Measurements on YNbO4 (C2/c) find an optical gap of 4.1 eV (absorbance spectrum). According to HSE06@PBE, fergusonite yttrium orthoniobate (space group C2/c) has a computed minimum vertical band gap of 5.766 eV.
At the PBE level, ordered Hf0.5Zr0.5O2 (space group P-4m2) (under uniaxial strain of -0.8% in the [001] direction) shows a volume of 11.3 Å³/atom.